First-principles data

When an O atom (neighbours Ga at 1.83 Å (which has 4 O), Ga at 1.83 Å (4 O), Zn at 2.03 Å (4 O)) in low-density amorphous InGaZnO4 (5.24 g/cm³) (quenched sample no. 4, free of defects, convolved with a 1 eV broadening function, energies calibrated on the observed peak of ZnO) is calculated with r2SCAN with half a core hole (remark: such values missed their lab check; a learned potential made the glass), the X-ray absorption onset E_onset at the O K edge (0.25 Mb criterion) is 532.37 eV, the centroid energy of the O K-edge absorption spectrum between 528 and 548 eV is 539.27 eV, the location of the 1st of 2 maxima in the O K-edge absorption cross-section is 536.7 eV and the O K-edge XAS peak position (peak 2 of 2) is 538.4 eV.